Simulation summary

With r2SCAN+D4+SOC, we obtain for Ba2Ca2BiTe2Br [I4/mmm] a V/N of 38 Å3/atom.
With MS2, we obtain for CaMn2As2 [P-3m1] (+3% biaxial strain in the (0001) plane, other dimensions held) (remark: not the ground state) a density of states within about 0.2 eV of the Fermi energy of 0.303 states/eV per atom, a spin polarization around the Fermi energy of -52.93 % and a maximum site-projected spin moment of 4.350 Bohr magnetons.